{"formula": "Bi2O2S", "sg": "I4/mmm", "case": "neutral bismuth monovacancy, calculated in a cell of 25 atoms", "xc": "DFT-r2SCAN", "total spin moment ms of the cell [Bohr magnetons]": 2.999, "largest single-site spin moment (m_max) [Bohr magnetons]": 0.319}
{"formula": "Ga2SeS", "sg": "R3m", "case": "cadmium-on-gallium substitution (next to 1 Ga and 3 S), 12.5% Cd-doped", "xc": "PBE+D3", "remark": "doubtful", "total spin moment ms of the cell [Bohr magnetons]": 0.282, "largest single-site spin moment (m_max) [Bohr magnetons]": 0.028}
{"formula": "CaZn3O4", "sg": "Amm2", "case": "nitrogen-on-oxygen substitution (next to 2 Ca and 2 Zn), 12.5% N-doped", "xc": "DFT-r2SCAN", "total spin moment ms of the cell [Bohr magnetons]": 1}
{"formula": "Pb2SeTe", "sg": "P-1", "case": "neutral lead on the selenium site, calculated in a cell of 32 atoms", "xc": "DFT-PBEsol", "total spin moment ms of the cell [Bohr magnetons]": 0.087, "largest single-site spin moment (m_max) [Bohr magnetons]": 0.012}
{"formula": "GaP", "sg": "P3m1", "case": "oxygen-on-phosphorus substitution, substitution level 1/18", "xc": "DFT-HSE06", "total spin moment ms of the cell [Bohr magnetons]": 1, "largest single-site spin moment (m_max) [Bohr magnetons]": 0.069}
{"formula": "diamond cubic Si", "sg": "Fd-3m", "case": "neutral copper interstitial, calculated in a cell of 32 atoms", "xc": "SCAN", "remark": "doubtful", "total spin moment ms of the cell [Bohr magnetons]": 0.389, "largest single-site spin moment (m_max) [Bohr magnetons]": 0.031}
{"formula": "ZnCdC2O6", "sg": "R-3", "case": "neutral carbon monovacancy, calculated in a cell of 40 atoms", "xc": "DFT (LDA)", "total spin moment ms of the cell [Bohr magnetons]": 4, "largest single-site spin moment (m_max) [Bohr magnetons]": 1.154}
{"formula": "Si5GeN8", "sg": "Pm", "case": "carbon-on-nitrogen substitution (site 2 of 8), substitution level 1/16", "xc": "PBE+D3(BJ)", "total spin moment ms of the cell [Bohr magnetons]": 1, "largest single-site spin moment (m_max) [Bohr magnetons]": 0.548}
{"formula": "SbI3Cl8", "sg": "P-1", "case": "selenium-on-iodine substitution (next to 2 I), 16.7% Se-doped", "xc": "r2SCAN+D4", "total spin moment ms of the cell [Bohr magnetons]": 1, "largest single-site spin moment (m_max) [Bohr magnetons]": 0.196}
{"formula": "ZrBeSi", "sg": "P6_3/mmc", "case": "neutral silicon monovacancy, calculated in a cell of 24 atoms", "xc": "DFT-PBE", "remark": "doubtful: a missing or small moment may come from starting with too little spin, or none", "total spin moment ms of the cell [Bohr magnetons]": 0.000, "largest single-site spin moment (m_max) [Bohr magnetons]": 0.000}
{"formula": "LiP5", "sg": "Pna2_1", "case": "silicon-on-phosphorus substitution (site 5 of 5), substitution level 1/20", "xc": "DFT-HSE06", "total spin moment ms of the cell [Bohr magnetons]": 1, "largest single-site spin moment (m_max) [Bohr magnetons]": 0.227}
{"formula": "In2GaAlO6", "sg": "R3", "case": "lead-on-indium substitution (site 2 of 2), substitution level 1/8", "xc": "DFT-PBEsol", "remark": "doubtful", "total spin moment ms of the cell [Bohr magnetons]": 0.926}
{"formula": "MgZn4O5", "sg": "Imm2", "case": "iron-on-zinc substitution (site 1 of 2), 12.5% Fe-doped", "xc": "rev-vdW-DF2+U", "total spin moment ms of the cell [Bohr magnetons]": 4, "largest single-site spin moment (m_max) [Bohr magnetons]": 3.725}
{"formula": "tetragonal SnO", "case": "copper-on-tin substitution, substitution level 1/16", "xc": "HSE03", "total spin moment ms of the cell [Bohr magnetons]": 1, "largest single-site spin moment (m_max) [Bohr magnetons]": 0.712}
{"formula": "AlB2P3", "sg": "Cmc21", "case": "Hg substituting for Al, 1 in 12", "xc": "AM05", "remark": "doubtful", "total spin moment ms of the cell [Bohr magnetons]": 0.249, "largest single-site spin moment (m_max) [Bohr magnetons]": 0.024}
{"formula": "InAl2N3", "sg": "Cm", "case": "neutral nitrogen monovacancy (site 5 of 6), calculated in a cell of 36 atoms", "xc": "DFT-PBE", "remark": "doubtful", "total spin moment ms of the cell [Bohr magnetons]": 0.225, "largest single-site spin moment (m_max) [Bohr magnetons]": 0.005}
{"formula": "zircon-type HfSiO4", "case": "neutral silicon monovacancy, calculated in a cell of 36 atoms", "xc": "DFT-r2SCAN", "total spin moment ms of the cell [Bohr magnetons]": 4, "largest single-site spin moment (m_max) [Bohr magnetons]": 0.828}
{"formula": "In2GaAlAs4", "sg": "R3m", "case": "neutral gallium on the arsenic site (next to 1 Al and 3 In), calculated in a cell of 32 atoms", "xc": "DFT-r2SCAN", "remark": "doubtful", "total spin moment ms of the cell [Bohr magnetons]": 0.169, "largest single-site spin moment (m_max) [Bohr magnetons]": 0.024}
{"formula": "HfSSe", "sg": "P3m1", "case": "bismuth-on-selenium substitution, 11.1% Bi-doped", "xc": "HSEsol", "remark": "doubtful", "total spin moment ms of the cell [Bohr magnetons]": 0.005, "largest single-site spin moment (m_max) [Bohr magnetons]": 0.001}
{"formula": "BaZrO3", "sg": "I4/mcm", "case": "nitrogen-on-oxygen substitution (site 1 of 2), substitution level 1/18", "xc": "DFT-PBE", "remark": "doubtful", "total spin moment ms of the cell [Bohr magnetons]": 1.001, "largest single-site spin moment (m_max) [Bohr magnetons]": 0.470}
{"formula": "SiO2", "sg": "Pna2_1", "case": "neutral copper interstitial, calculated in a cell of 24 atoms", "xc": "DFT-r2SCAN", "total spin moment ms of the cell [Bohr magnetons]": 1, "largest single-site spin moment (m_max) [Bohr magnetons]": 0.243}
{"formula": "c-BAs", "case": "neutral arsenic interstitial, calculated in a cell of 54 atoms", "xc": "DFT-PBE", "remark": "doubtful: the moment doesn't fit the electron count, so bands are partly filled on this k-mesh", "total spin moment ms of the cell [Bohr magnetons]": 0.675, "largest single-site spin moment (m_max) [Bohr magnetons]": 0.163}
{"formula": "NaPt2Se3", "sg": "P63mc", "case": "As substituting for Se (site 2 of 2), 1 in 12", "xc": "DFT-PBEsol", "remark": "doubtful", "total spin moment ms of the cell [Bohr magnetons]": 0.332, "largest single-site spin moment (m_max) [Bohr magnetons]": 0.051}
{"formula": "CsAlO2", "sg": "I4_1/amd", "case": "silicon-on-aluminum substitution, biaxial ε∥ = -1% on (001), doping level 1/8", "xc": "DFT-PBEsol", "remark": "doubtful", "total spin moment ms of the cell [Bohr magnetons]": 0.178, "largest single-site spin moment (m_max) [Bohr magnetons]": 0.004}
{"formula": "2H-CuInO2", "sg": "P63/mmc", "case": "neutral Cu vacancy, 32-atom cell", "xc": "DFT-r2SCAN", "total spin moment ms of the cell [Bohr magnetons]": 1, "largest single-site spin moment (m_max) [Bohr magnetons]": 0.135}
{"formula": "YSc2In2N5", "sg": "Imm2", "case": "carbon-on-nitrogen substitution (site 1 of 5), substitution level 1/15", "xc": "DFT (LDA)", "remark": "doubtful: the moment doesn't fit the electron count, so bands are partly filled on this k-mesh", "total spin moment ms of the cell [Bohr magnetons]": 0.826, "largest single-site spin moment (m_max) [Bohr magnetons]": 0.219}
{"formula": "RbKAs2F12", "sg": "P-1", "case": "germanium-on-arsenic substitution, substitution level 1/4", "xc": "DFT-PBE", "remark": "doubtful", "total spin moment ms of the cell [Bohr magnetons]": 0.000, "largest single-site spin moment (m_max) [Bohr magnetons]": 0.000}
{"formula": "MgCd2O3", "sg": "P-3m1", "case": "neutral Mg vacancy, 24-atom cell", "xc": "revPBE+D3(BJ)", "total spin moment ms of the cell [Bohr magnetons]": 2, "largest single-site spin moment (m_max) [Bohr magnetons]": 0.252}
{"formula": "wurtzite GaN", "case": "neutral nitrogen interstitial, calculated in a cell of 36 atoms", "xc": "PBE+D3(BJ)", "total spin moment ms of the cell [Bohr magnetons]": 1, "largest single-site spin moment (m_max) [Bohr magnetons]": 0.330}
{"formula": "GeSe", "case": "aluminum-on-germanium substitution in a sheet, 25% Al-doped", "xc": "PW91", "remark": "doubtful", "total spin moment ms of the cell [Bohr magnetons]": 0.231, "largest single-site spin moment (m_max) [Bohr magnetons]": 0.169}
{"formula": "Ga4Se3S", "sg": "P3m1", "case": "iodine-on-selenium substitution (site 1 of 3), 8.33% I-doped", "xc": "r2SCAN+D3(BJ)", "remark": "doubtful: the moment doesn't fit the electron count, so bands are partly filled on this k-mesh", "total spin moment ms of the cell [Bohr magnetons]": 0.778, "largest single-site spin moment (m_max) [Bohr magnetons]": 0.050}
{"formula": "Al7P2As5", "sg": "R3m", "case": "S substituting for As (site 4 of 5), 1 in 15", "xc": "r2SCAN+rVV10", "remark": "doubtful", "total spin moment ms of the cell [Bohr magnetons]": 0.111, "largest single-site spin moment (m_max) [Bohr magnetons]": 0.009}